α-cristobalite SiO2(101) with 4.9 single silanols per nm², reaction O-H* + HfCl4 → O-HfCl3* + HCl, 1.63 nm² cell, gas at 10 Pa by transition-state theory on ωB97M-V//r²SCAN+rVV10 (remark: r2SCAN+rVV10 missed its lab check on sticking probabilities; a higher saddle may lie on the way) -> log10 of the site-normalised net rate (s⁻¹) at 150 °C, parallel reactions not considered 4.2, log10 of the site-normalised net rate (s⁻¹) at 250 °C, parallel reactions not considered 4.1, log10 of the site-normalised net rate (s⁻¹) at 350 °C, parallel reactions not considered 4.0, log10 of the site-normalised net rate (s⁻¹) at 450 °C, parallel reactions not considered 3.8
clean Ru(0001), reaction HfCl4 → HfCl3* + Cl* at a full inhibitor layer of benzotriazole (bound by benzotriazole → C6H5N3*; 1.9 per nm²), less one molecule per cell,, surface cell area 1.57 nm², p = 10 Pa by transition-state theory on rev-vdW-DF2//r²SCAN+rVV10 (remark: not checked against measurements; the product can fall back, so it assumes a further step that takes 1 s; with estimated vibrations) -> log10 of the site-normalised net rate (s⁻¹) at 150 °C, parallel reactions not considered -0.2, log10 of the site-normalised net rate (s⁻¹) at 250 °C, parallel reactions not considered 0.0, log10 of the site-normalised net rate (s⁻¹) at 350 °C, parallel reactions not considered 0.1
amorphous HfO<sub>2</sub> with 6.7×10¹⁴ OH/cm², reaction C3H7Cl2Si* + H2O → C3H8Cl2OSi + H* at a full inhibitor layer of trichloro(propyl)silane (bound by Si(nPr)Cl3 + H* → SiC3H7Cl2* + HCl; 2.5 per nm²), surface cell area 1.19 nm², p = 10 Pa by transition-state theory on r²SCAN+rVV10 (remark: this method missed its lab check on layers' densities and losses; a higher saddle may lie on the way; a lower path may exist; one patch of a glass that a learned potential made; other bonds change too; the loss may only thin the layer; with estimated vibrations) -> log10 of the site-normalised net rate (s⁻¹) at 150 °C, parallel reactions not considered -9.8, log10 of the site-normalised net rate (s⁻¹) at 250 °C, parallel reactions not considered -7.9, log10 of the site-normalised net rate (s⁻¹) at 350 °C, parallel reactions not considered -6.6, log10 of the site-normalised net rate (s⁻¹) at 450 °C, parallel reactions not considered -5.6
amorphous Al<sub>2</sub>O<sub>3</sub> with 7.2×10¹⁴ OH/cm², reaction O-H* + MoO2Cl2 → O-MoO2Cl* + HCl at a full inhibitor layer of bis(dimethylamino)dimethylsilane (bound by SiMe2(NMe2)2 + H* → SiC4H12N* + C2H7N; 1.8 per nm²), less one molecule per cell,, surface cell area 1.11 nm², p = 10 Pa by transition-state theory on optB88-vdW//r²SCAN+rVV10 (remark: not checked against measurements; one patch of a glass that a learned potential made; the slab has a lower form; with estimated vibrations) -> log10 of the site-normalised net rate (s⁻¹) at 250 °C, parallel reactions not considered 4.2, log10 of the site-normalised net rate (s⁻¹) at 400 °C, parallel reactions not considered 4.1, log10 of the site-normalised net rate (s⁻¹) at 550 °C, parallel reactions not considered 3.7
clean Cu(111), reaction HfCp(NMe2)3 → C11H22HfN3* + H* (by C-H scission; HfCp(NMe2)3 = (cyclopentadienyl)tris(dimethylamido)hafnium) at a full inhibitor layer of butylphosphonic acid (bound by BuPO3H2 → PC4H10O3* + ½ H2; 5.4 per nm²), surface cell area 1.48 nm², p = 10 Pa by transition-state theory on r²SCAN+rVV10 (remark: not checked against measurements; a surface atom is drawn up, over an unknown barrier; from a constrained structure, not a true saddle; the final products' energy is unknown; the inhibitors move aside, over an unknown barrier; with estimated vibrations) -> log10 of the site-normalised net rate (s⁻¹) at 150 °C, parallel reactions not considered -45.6, log10 of the site-normalised net rate (s⁻¹) at 250 °C, parallel reactions not considered -37.4, log10 of the site-normalised net rate (s⁻¹) at 350 °C, parallel reactions not considered -31.8
Mo(110), with half a layer of O in threefold hollows (2×1), reaction Hf(NMe2)4 → C8H23HfN4* + H* (by C-H scission, with the H going to the surface's O; Hf(NMe2)4 = tetrakis(dimethylamido)hafnium), 1.12 nm² cell, gas at 10 Pa by transition-state theory on rev-vdW-DF2//r²SCAN+rVV10 (remark: this method missed its lab check on sticking probabilities; crowded by its periodic images; other bonds change too; the adsorbed molecule has a nearly broken bond; the product can fall back, so it assumes a further step that takes 1 s; with estimated vibrations) -> log10 of the site-normalised net rate (s⁻¹) at 150 °C, parallel reactions not considered -10.5, log10 of the site-normalised net rate (s⁻¹) at 250 °C, parallel reactions not considered -8.6, log10 of the site-normalised net rate (s⁻¹) at 350 °C, parallel reactions not considered -7.3, log10 of the site-normalised net rate (s⁻¹) at 450 °C, parallel reactions not considered -7.9
amorphous Si3N4 with 4.3 NH2 and 4.3 NH per nm², reaction N-H* + Ru(EtCp)2 → N-Ru(EtCp)* + EtCpH (Ru(EtCp)2 = bis(ethylcyclopentadienyl)ruthenium) at a full inhibitor layer of trichloro(propyl)silane (bound by Si(nPr)Cl3 + H* → SiC3H7Cl2* + HCl; 2.6 per nm²), less one molecule per cell,, 1.16 nm² cell, gas at 10 Pa by transition-state theory on rev-vdW-DF2//r²SCAN+rVV10 (remark: not checked against measurements; its edge-sharing tetrahedra may be unusually reactive; one patch of a glass that a learned potential made; the slab has a lower form; with estimated vibrations) -> log10 of the site-normalised net rate (s⁻¹) at 150 °C, parallel reactions not considered -37.1, log10 of the site-normalised net rate (s⁻¹) at 250 °C, parallel reactions not considered -30.3, log10 of the site-normalised net rate (s⁻¹) at 350 °C, parallel reactions not considered -25.7
clean TiN(100), reaction Mo(PhEt)2 → Mo(PhEt)* + PhEt* (Mo(PhEt)2 = bis(ethylbenzene)molybdenum) at a full inhibitor layer of aniline (bound by aniline → C6H6N* + ½ H2; 4.5 per nm²), less one molecule per cell,, surface cell area 1.78 nm², p = 10 Pa by transition-state theory on optB88-vdW//r²SCAN+rVV10 (remark: not checked against measurements; a structure isn't fully relaxed; from a constrained structure, not a true saddle; the final products' energy is unknown; with estimated vibrations) -> log10 of the site-normalised net rate (s⁻¹) at 150 °C, parallel reactions not considered -52.1, log10 of the site-normalised net rate (s⁻¹) at 250 °C, parallel reactions not considered -42.5, log10 of the site-normalised net rate (s⁻¹) at 350 °C, parallel reactions not considered -35.9
amorphous Si2N2O with 1.7 NH2, 3.4 OH and 3.4 NH per nm², reaction GeH4 → GeH3* + H* (with the H going to the surface's N or O, opening one of the surface's Si-N bonds), 1.18 nm² cell, gas at 10 Pa by transition-state theory on r²SCAN+rVV10 (remark: this method missed its lab check on sticking probabilities; an unconfirmed saddle; its edge-sharing tetrahedra may be unusually reactive; one patch of a glass that a learned potential made; the product can fall back, so it assumes a further step that takes 1 s; the slab has a lower form; with estimated vibrations) -> log10 of the site-normalised net rate (s⁻¹) at 150 °C, parallel reactions not considered -17.1, log10 of the site-normalised net rate (s⁻¹) at 250 °C, parallel reactions not considered -13.6, log10 of the site-normalised net rate (s⁻¹) at 350 °C, parallel reactions not considered -11.6, log10 of the site-normalised net rate (s⁻¹) at 450 °C, parallel reactions not considered -11.6
Cu<sub>2</sub>O(100) with 5.6 bridging OH/nm² (model of native copper oxide), reaction O-H* + HfCl4 → O-HfCl3* + HCl at a full inhibitor layer of aniline (bound by aniline + OH* → C6H6N* + H2O; 4.2 per nm²), less one molecule per cell,, surface cell area 1.43 nm², p = 10 Pa by transition-state theory on r²SCAN+rVV10 (remark: not checked against measurements; with estimated vibrations) -> log10 of the site-normalised net rate (s⁻¹) at 150 °C, parallel reactions not considered 3.1, log10 of the site-normalised net rate (s⁻¹) at 250 °C, parallel reactions not considered 4.0, log10 of the site-normalised net rate (s⁻¹) at 350 °C, parallel reactions not considered 3.9
clean W(110), reaction [C8H18O3P]* + Mo(CO)6 → [C8H18O3P]Mo(CO)5* + CO at a full inhibitor layer of octylphosphonic acid (bound by OctPO3H2 → PC8H18O3* + ½ H2; 5.4 per nm²), less one molecule per cell,, surface cell area 1.48 nm², p = 10 Pa by transition-state theory on rev-vdW-DF2//r²SCAN+rVV10 (remark: not checked against measurements; from a constrained structure, not a true saddle; the final products' energy is unknown; the reference layer relaxed to a lower form; with estimated vibrations) -> log10 of the site-normalised net rate (s⁻¹) at 150 °C, parallel reactions not considered -60.6, log10 of the site-normalised net rate (s⁻¹) at 250 °C, parallel reactions not considered -49.5, log10 of the site-normalised net rate (s⁻¹) at 350 °C, parallel reactions not considered -42.0
Si<sub>0.5</sub>Ge<sub>0.5</sub>(100)-2×1 surface with one hydrogen atom bonded to each end of every dimer, reaction Si-H* + BCl3 → Si-Cl* + BHCl2, surface cell area 1.22 nm², p = 10 Pa by transition-state theory on r²SCAN+rVV10 (remark: this method missed its lab check on sticking probabilities; one random arrangement of the alloy; with estimated vibrations) -> log10 of the site-normalised net rate (s⁻¹) at 150 °C, parallel reactions not considered -4.5, log10 of the site-normalised net rate (s⁻¹) at 250 °C, parallel reactions not considered -3.5, log10 of the site-normalised net rate (s⁻¹) at 350 °C, parallel reactions not considered -2.9, log10 of the site-normalised net rate (s⁻¹) at 450 °C, parallel reactions not considered -2.4